| crystal | space group | system | method | remark | result |
|---|---|---|---|---|---|
| Hf on W's site beside a vacancy of Se in free-standing monolayer 2H-WSe2 | - | - | rev-vdW-DF2 | such values missed their lab check | transition level above valence band (-1/-2) 1.36 eV; transition level below conduction band (-1/-2) 0.24 eV; transition level relative to the vacuum level (-1/-2) -3.96 eV |
| 4H-SiC | P63mc | F on C's site next to a vacancy of Si, on the hexagonal site of Si and the quasi-cubic site of C, net spin 1 μB at charge +2 and 2 μB at charge +1 | HISS | may be a broken-symmetry spin state; this method missed its lab check | transition level above valence band (+2/+1) 1.24 eV; transition level below conduction band (+2/+1) 2.44 eV |
| o-HfO2 | No. 29 | ruthenium interstitial | G₀W₀@r²SCAN + r²SCAN relaxation energies | a lower state may be missing; less sure for a partly filled d or f shell; the host's gap may be too narrow; not converged with the cell's size; not checked against measurements | transition level above valence band (+3/+2) 1.86 eV; transition level above valence band (+2/0) 3.73 eV; transition level above valence band (0/-2) 4.85 eV |
| monoclinic ZrO2 | No. 14 | rhodium substituting for zirconium, net spin 2 μB at charge +1 and 1 μB at charge 0 | HISS | this method missed its lab check | transition level above valence band (+1/0) 1.22 eV; transition level below conduction band (+1/0) 4.92 eV |
| B-Ta2O5 | - | gallium substituting for tantalum | HSE06 | a charge may not be stable; the host's gap is unsure | transition level above valence band (0/-1) 1.16 eV; transition level below conduction band (0/-1) 3.60 eV; transition level above valence band (-1/-2) 1.27 eV; transition level below conduction band (-1/-2) 3.49 eV |
| β-Si3N4 | P63/m | Fe on Si's site, net spin 5 μB at charge -1 and 4 μB at charge -2 | HSE06 | - | transition level above valence band (-1/-2) 3.69 eV; transition level below conduction band (-1/-2) 2.08 eV |
| orthorhombic Ta3N5 | - | tungsten interstitial | r²SCAN with HSE06 band edges | a lower state may be missing; spin-orbit coupling matters here, and is left out; less sure for a partly filled d or f shell; an unsure finite-size correction | transition level above valence band (+6/+4) 1.18 eV; transition level below conduction band (+6/+4) 1.10 eV |
| ordered Hf0.5Zr0.5O2 | No. 65 | boron substituting for oxygen, on the 4j site with 2 Hf + 1 Zr neighbours at a mean 2.10 Å | G₀W₀@r²SCAN + r²SCAN relaxation energies | an unsure finite-size correction; the host's gap may be too narrow; not converged with the cell's size; not checked against measurements | transition level above valence band (+5/+3) 3.18 eV |